PBE0-D3(BJ)//ωB97X-D3(BJ) run on reactant complex of the gas-phase abstraction Co(tmeda)Cl2 + SiH3 → Co(tmeda)Cl + SiH3Cl, triplet; tmeda: tetramethylethylenediamine (remark: not checked against measurements; spin-contaminated) finished: enthalpy at 298 K relative to the separated reactants = -88.1 kJ/mol
PW6B95-D3(BJ)//ωB97X-D3(BJ) run on the product complex of the gas-phase ligand exchange Zn(C2H5)2 + AlI3 → Zn(C2H5)I + Al(C2H5)I2, singlet (remark: not checked against measurements) finished: enthalpy at 298 K relative to the separated reactants = -162.9 kJ/mol